First-principles data

LiNbIrGa in F-43m, #216
functional: vdW-DF-C09
K0: 187 GPa

SrCaPd2Al4Si2 in C2, #5, -1.2% (100) biaxial strain
functional: HSE
atomic volume: 18.8 Å3/atom

TaNb2VO10 in Cm, #8, at a pressure of 6 GPa
functional: mBJ
electron effective mass: 1.01 m₀

ZrSe3, 2D sheet
functional: r²SCAN
ionisation energy: 5.67 eV

Cs5CoSO2 in P4/mmm, #123
functional: HSE
remark: doubtful: it includes the strain energy of another functional's geometry
enthalpy of formation: -1.11 eV/atom

K3Li2Nb5O15 in P4/mbm, +1.5% biaxial strain in the (110) plane
functional: GGA-PBEsol
hole effective mass (harmonic mean over directions): 1.985 m₀
strain energy: 6.541 meV per atom
average in-plane stress (tensile positive): 5.370 GPa

Ni2AgCu2Al5 in C2/m, #12, +2.4% (010) biaxial strain
functional: GGA-PBEsol
electronic DOS in a window of about ±0.2 eV centered on the Fermi energy: 0.299 states/eV per atom
average in-plane stress (tensile positive): 5.113 GPa

Ru3PtNi2 in P3m1, #156
functional: SevenNet-l3i5 (machine-learned potential)
atomic volume: 13.6 Å3/atom

Cu4Ag3Sn3 in P3m1, #156
functional: r²SCAN
enthalpy of formation: 0.16 eV/atom

BaSr3Pt4Te4 in C2/m, #12, uniaxial [010] strain of -0.5%
functional: SG4
calculated E_gap: 0.00 eV

CdAl4Sb4Se in R3m, +2.4% uniaxial strain along [11-20]
functional: HSE
atomic volume: 29.6 Å3/atom

Co3CuIn4 in P3m1, #156
functional: MS-B86bl
remark: doubtful: it includes the strain energy of another functional's geometry
enthalpy of formation: 0.31 eV/atom

Pt2Ni2GeSi in P4mm, #99
functional: MACE-MPA-0 (machine-learned potential)
elastic tensor component C44: 3.41 GPa
Poisson's ratio (Hill): 0.450
isotropic aggregate VP: 4.080 km s⁻¹
S-wave velocity of the polycrystalline material: 1.230 km s⁻¹
Debye temperature ΘD from the average sound velocity: 175.7 K

C5H9NO3S in P1, #1
functional: rVV10
calculated minimum direct energy gap: 3.987 eV

CaNa2I4 in C2/m, #12
functional: HSE
remark: doubtful
hole effective mass (harmonic mean over directions): 0.930 m₀

GeSi5 in C222, #21, +1.5% (001) biaxial strain
functional: Tersoff (force field)
atomic volume: 20.7 Å3/atom